Simulation summary

## YSc3O6 in Ia-3, substitutional manganese on the scandium site
HSE06 results
emission FWHM at 300 K for electron capture in charge state 0: 0.84 eV